clean W(110), reaction Hf(MeCp)2Me(OMe) → C14H19HfO* + H* (by C-H scission; Hf(MeCp)2Me(OMe) = methoxo(methyl)bis(methylcyclopentadienyl)hafnium) at a full inhibitor layer of ethanol (bound by EtOH → C2H5O* + ½ H2; 6.7 per nm²), less one molecule per cell,, supercell area of 1.48 nm² | optB88-vdW//r²SCAN+rVV10 (remark: not checked against measurements; the reference layer relaxed to a lower form) | apparent activation energy relative to the separated reactants: 1.46 eV | surface reaction barrier starting from the adsorbed state: 2.31 eV | shift of the transition-state energy by the inhibitor, inhibited less uninhibited surface, each at its best site: 3.70 eV
rock salt AlN with Ca on 8.33% of the cation sites and Ta on 4.17% of the cation sites, stress-free, one quasi-random Al42Ca4Ta2N48 cell | r²SCAN+rVV10 (remark: this method missed its lab check) | energy relative to the wurtzite phase: 316.3 meV per formula unit
amorphous oxide with a metal composition of In:Ga:Zn = 5:1:3, O atom (of a hydroxyl; neighbours Zn at 2.03 Å (which has 4 O), In at 2.36 Å (6 O), In at 2.39 Å (6 O); H at 0.969 Å; 0.97 Å from the defect) at interstitial H (charge +1; as a hydroxyl; nearest metals Zn at 2.4 Å, In at 2.7 Å, Ga at 2.8 Å, In at 2.8 Å and Zn at 3.0 Å) | LAK with a full core hole on r²SCAN geometries (remark: such values missed their lab check; a learned potential made the glass) | defect-induced shift of the same atom's O K-edge onset: 1.65 eV | centre-of-gravity shift of the O K-edge absorption spectrum with respect to the same atom in the defect-free cell: 0.31 eV
aqueous C6H20N4²⁺, singlet, protonated at amine N ×2; ligand, in any protonation state: triethylenetetramine | ωB97M-V/SMD//B3LYP-D4 with no outer waters | most negative donor atom charge (IAO): -0.68 e | charge of the most positive hydrogen atom in the intrinsic atomic orbital basis: 0.378 e
OSG network (SiCOH) of composition Si27C18O45H54 with 1.5 silicon atoms per CH3 group, reaction Si-O + NH3 → Si-NH2 + H-O of one molecule with one Si-O bond, scissile bond of 1.64 Å chosen to give a low-energy transition structure, attacked Si center bearing 3 O and 1 C, departing O 2-fold coordinated by Si with a bond angle of 130° | rev-vdW-DF2 on r²SCAN+rVV10 geometries (remark: not checked against measurements; the glass is a bond-switching model) | ΔE(free molecule + empty glass → pre-reaction complex): -0.14 eV
loss of one I atom from adsorbed SiIN(CH3)2 to the surface, forming SiN(CH3)2* and I*, on Si-terminated WSi2(112) in the tetragonal phase | rev-vdW-DF2 (remark: not checked against measurements) | reaction energy with each species adsorbed separately: -0.16 eV
Al(110) slab, initially bare, with O surface coverage of 6.7 atoms per square nanometre, removal of one surface atom as AlO(g), cell area 0.90 nm² | r²SCAN+rVV10 (remark: not checked against measurements; a rebuilt layer, which a real surface needn't reach; an upper bound) | removal energy at the easiest site found, with any ligands taken from the surface: 6.75 eV
AlN(10-10), with one OH on each top Al and one H on each top N, after adsorbing 1.1 HF per nm², removal of one surface atom as NH3(g), 0.93 nm² cell | rev-vdW-DF2//r²SCAN+rVV10 (remark: not checked against measurements; a rebuilt layer, which a real surface needn't reach; an upper bound; the starting surface has a lower form) | removal energy at the easiest site found, with any ligands taken from the surface: 0.53 eV
elemental ruthenium (P6_3/mmc, #194), randomly distributed N interstitials, concentration of 12.0 per 100 host sites | PBEsol | rms displacement u_rms of atoms from their lattice sites: 0.14 Å | largest principal strain against the perfect crystal at equal volume (in any cell, uncertain by up to 2 points): 1.4 % | mean number of ruthenium neighbours around an interstitial: 6
amorphous oxide with a metal composition of In:Ga:Zn = 1:3:2, Zn atom (neighbours O at 1.90, 1.99, 2.03 and 2.09 Å; nearest metal Ga at 3.03 Å; 4.69 Å from the defect) at an O vacancy holding one H (charge 0; as H on metal; the missing O was bonded to 1 In, 1 Ga and 1 Zn; nearest metals Zn at 1.9 Å, In at 2.2 Å, Ga at 2.9 Å, Zn at 3.3 Å and Zn at 3.7 Å) | r²SCAN (remark: a learned potential made the glass; this form is never the stable one in HSE06) | Ns↑ − Ns↓ in the atom's PAW sphere: 0.003 electrons | p contribution to the atom's net spin in its projector augmented-wave (PAW) sphere: 0.003 electrons | d-projected spin population within the atomic PAW sphere: 0.002 electrons
β-phase ZrF4(-111), reaction Zr(hfac)3* + F* → Zr vacancy + ZrF(hfac)3(g) at a top Zr atom (originally bonded to 6 F), cell area 1.80 nm² | r²SCAN+rVV10 (remark: not checked against measurements; a state may be metastable) | etch product desorption energy: 2.33 eV
BH adsorbed on Co(0001) | rev-vdW-DF2 | shortest adsorbate-to-substrate B–Co bond distance: 1.99 Å | intramolecular B–H bond length of the adsorbed species: 1.20 Å
amorphous In-Zn-O with In:Zn = 1:5, O atom (neighbours Zn at 1.95 Å (which has 4 O), Zn at 1.98 Å (4 O), Zn at 2.03 Å (4 O), Zn at 2.06 Å (4 O); H at 2.18 Å; 2.18 Å from the defect) at interstitial H (charge 0; as H on metal; nearest metals Zn at 1.7 Å, Zn at 1.7 Å, Zn at 2.6 Å, Zn at 2.8 Å and Zn at 2.9 Å) | r²SCAN (remark: a learned potential made the glass; this form is never the stable one in HSE06) | Ns↑ − Ns↓ in the atom's PAW sphere: 0.005 electrons | p contribution to the atom's net spin in its projector augmented-wave (PAW) sphere: 0.111 electrons
CH2CN(CH2)CH2* → CH2CNCH2* + CH2* on Si-terminated NiSi2(111) | harmonic transition-state theory on rev-vdW-DF2 (remark: this method missed its lab check on barriers) | log10 k_fwd (s⁻¹) at 200 °C: -3.4 | log10 k_fwd (s⁻¹) at 300 °C: -0.5 | log10 k_fwd (s⁻¹) at 400 °C: 1.5 | 300 °C reverse rate constant per site at unit coverages, log10(k/s⁻¹): 3.9
amorphous SiO2 with one OH group to six Si (modelled as Si36O75H6), reaction Si-OH + HCl → Si-Cl + H2O of one molecule with one Si-OH bond, at one 1.62 Å bond picked as typical, with the attacked Si bonded to 4 O, and the leaving O to 1 H and 1 Si at an angle of 114° to the bond | r²SCAN+rVV10 (remark: the glass is a bond-switching model) | ΔZPE of the pre-reaction complex (vs. free molecule + bare glass): 0.07 eV | ZPE correction to the reaction energy (relative to the free gas and the empty glass, by-product removed to the gas phase): 0.04 eV
unimolecular decomposition IrHF3⁻ → F⁻ + IrHF2 in vacuum | ωB97M-V//ωB97X-D3(BJ) (remark: not checked against measurements) | E_diss at 0 K: 3.27 eV
CH3O/TiN(100), N/Ti-terminated surface, A = 1.07 nm² | rev-vdW-DF2 (remark: not checked against measurements) | average formation energy per adsorbate at a coverage of 9.3 nm⁻², relative to gas-phase CH4, H2O and H2: 0.05 eV | average formation energy per adsorbate at a coverage of 10.2 nm⁻², relative to gas-phase CH4, H2O and H2: 0.20 eV | average formation energy per adsorbate at a coverage of 11.2 nm⁻², relative to gas-phase CH4, H2O and H2: 0.32 eV
ruthenium monoaluminide (Pm-3m, #221), (110)[001] shear loading, all other σij = 0 | RPBE | Cauchy shear stress at 1.4% shear strain: 1.67 GPa | Cauchy shear stress at 3.5% shear strain: 4.14 GPa | Cauchy shear stress at 7% shear strain: 7.99 GPa | Cauchy shear stress at 10.5% shear strain: 11.3 GPa | Cauchy shear stress at 14% shear strain: 13.7 GPa | Cauchy shear stress at 17.5% shear strain: 15.4 GPa
amorphous oxide with a metal composition of In:Ga:Zn = 2:2:1, O atom (bonded to 3 In and 1 Zn; to 3 In without the defect; 3.36 Å from the defect) at interstitial H (charge -1; as a hydroxyl; nearest metals Zn at 2.4 Å, Zn at 2.5 Å, In at 2.8 Å, In at 2.9 Å and In at 2.9 Å) | r²SCAN (remark: such values missed their lab check; a learned potential made the glass; metals trap two of the electrons, and in HSE06 such forms are almost never as stable as charge +1; includes a lasting rearrangement of the glass) | ¹⁷O quadrupolar coupling constant C_Q: 2.99 MHz | asymmetry parameter η of the electric field gradient tensor: 0.58
F-for-O substitution in amorphous In-Zn oxide with 1 In to every 1 Zn, charge -1, as a fluoride ion, with two electrons trapped near it, with F bonded to Zn at 2.01 Å, Zn at 2.13 Å, Zn at 2.44 Å | r²SCAN (remark: a learned potential made the glass; in a larger cell the conduction band may take its electrons) | ω_max of the defect (harmonic, host fixed): 306 cm⁻¹ | Bader partial charge on that fluorine: -0.81 e
am-InGaZnO4, O atom (bonded to 1 In, 1 Ga and 1 Zn; 3.30 Å from the defect) at an O vacancy (charge +2; the missing O was bonded to 2 In and 1 Zn; nearest metals Zn at 2.1 Å, In at 2.2 Å, In at 2.4 Å, Ga at 3.1 Å and Ga at 3.4 Å) | r²SCAN (remark: not checked against measurements; a learned potential made the glass; without the cell's charged background, about 0.2 eV higher per unit of positive charge; with the core hole its sign may differ) | O 1s binding energy shift in the initial-state approximation, relative to the O mean in the pristine film: -0.28 eV | initial-state O 1s core-level shift (CLS) from the same atom's binding energy in the pristine structure: 0.45 eV
CHCHCHCHCHCO* → CCHCHCHCHCO* + H* on Rh(111) | harmonic transition-state theory on r²SCAN+rVV10//rev-vdW-DF2 (remark: the same calculation in rev-vdW-DF2 missed its lab check on barriers; the slab's lower magnetic state isn't used) | log10 k_fwd (s⁻¹) at 200 °C: 10.8 | log10 k_fwd (s⁻¹) at 300 °C: 11.2 | log10 k_fwd (s⁻¹) at 400 °C: 11.5 | 300 °C reverse rate constant per site at unit coverages, log10(k/s⁻¹): 7.8
oxygen vacancy close to the interface between amorphous Al2O3 and (-201) β-Ga2O3, 0.7 Å deep in the a-Al2O3 layer measured from interface 2, bonded to 2 Al and 2 Ga | HISS (remark: one site in one model; a metastable level in HSE06; a lower structure may be missing; the same calculation in HSE06 missed its lab check) | ε(+2/+1) above the β-Ga2O3 valence band maximum: 4.67 eV
ordered Hf0.5Zr0.5O2 (Pc, #7), Cu_Hf center, M_tot = 4 μ_B at q = +1, M_tot = 3 μ_B at q = 0 | HSE06 + one-dimensional multiphonon theory (remark: one charge is never the lowest (negative U); the same atoms are lower as another defect; the spin is unsure; the host also self-traps holes; from an extrapolated curve; such values missed their lab check badly, and real capture can be far faster) | σp (direct multiphonon, 300 K, q = 0): 3.9e-16 cm² | σp (direct multiphonon, 150 K, q = 0): 3.5e-16 cm² | σp (direct multiphonon, 450 K, q = 0): 4.2e-16 cm² | hole trapping coefficient at 300 K via direct multiphonon emission, trap charge state 0 prior to capture: 2.9e-09 cm³/s | activation energy of the hole capture cross section near 300 K for charge state 0: 0.01 eV